First-principles data

ScInN2 [P3m1] was studied in LAK (remark: doubtful), where its reciprocal of the direction-averaged inverse hole effective mass equals 1.250 m₀.

Within DFT-PBEsol, Sn3N4 [I-43d] (remark: doubtful) is found to have a reciprocal of the direction-averaged inverse hole effective mass of 0.878 m₀.

Li3AgSe2 [Cmme] was studied in DFT-PBEsol (remark: doubtful), where its reciprocal of the direction-averaged inverse hole effective mass equals 2.297 m₀.

Ca2H3PO6 [P-62m] was studied in DFT-PBEsol (remark: doubtful), where its reciprocal of the direction-averaged inverse hole effective mass equals 1.316 m₀.